{"formula": "Ba5Si6", "sg": "Cmmm", "xc": "r2SCAN", "states at the Fermi level per eV per atom of its element (Ba 5d)": 0.59, "states at the Fermi level per eV per atom of its element (Si 3p)": 0.23}
{"formula": "Ca4Zn2In", "sg": "R-3m", "xc": "r2SCAN", "states at the Fermi level per eV per atom of its element (Ca 3d)": 0.73, "states at the Fermi level per eV per atom of its element (Zn 3d)": 0.003, "states at the Fermi level per eV per atom of its element (In 5s)": 0.051, "states at the Fermi level per eV per atom of its element (In 5p)": 0.20}
{"formula": "SnAl3Ni12", "sg": "P4/mmm", "xc": "r2SCAN", "states at the Fermi level per eV per atom of its element (Ni 3d)": 0.62, "states at the Fermi level per eV per atom of its element (Al 3p)": 0.14, "states at the Fermi level per eV per atom of its element (Sn 5s)": 0.070, "states at the Fermi level per eV per atom of its element (Sn 5p)": 0.17}
{"formula": "In2ScLa3", "sg": "Ibam", "xc": "r2SCAN", "states at the Fermi level per eV per atom of its element (La 5d)": 0.60, "states at the Fermi level per eV per atom of its element (La 4f)": 0.064, "states at the Fermi level per eV per atom of its element (Sc 3d)": 0.53, "states at the Fermi level per eV per atom of its element (In 5s)": 0.015, "states at the Fermi level per eV per atom of its element (In 5p)": 0.36}
{"formula": "Ru5MoV6", "sg": "Cmmm", "xc": "r2SCAN", "states at the Fermi level per eV per atom of its element (V 3d)": 1.26, "states at the Fermi level per eV per atom of its element (Mo 4d)": 0.22, "states at the Fermi level per eV per atom of its element (Ru 4d)": 0.50}
{"formula": "WCo3Ni4", "sg": "I4/mmm", "xc": "r2SCAN", "states at the Fermi level per eV per atom of its element (W 5d)": 0.65, "states at the Fermi level per eV per atom of its element (Co 3d)": 0.88, "states at the Fermi level per eV per atom of its element (Ni 3d)": 0.48}
{"formula": "La2Pd4ZnSn3", "sg": "P-4m2", "xc": "r2SCAN", "states at the Fermi level per eV per atom of its element (La 5d)": 0.94, "states at the Fermi level per eV per atom of its element (La 4f)": 0.092, "states at the Fermi level per eV per atom of its element (Pd 4d)": 0.26, "states at the Fermi level per eV per atom of its element (Zn 3d)": 0.008, "states at the Fermi level per eV per atom of its element (Sn 5s)": 0.038, "states at the Fermi level per eV per atom of its element (Sn 5p)": 0.59}
{"formula": "Pa3AcCs4O12", "sg": "Im-3m", "xc": "r2SCAN", "states at the Fermi level per eV per atom of its element (Ac 6d)": 0.079, "states at the Fermi level per eV per atom of its element (Ac 5f)": 0.068, "states at the Fermi level per eV per atom of its element (Pa 6d)": 0.021, "states at the Fermi level per eV per atom of its element (Pa 5f)": 0.17, "states at the Fermi level per eV per atom of its element (O 2p)": 0.61}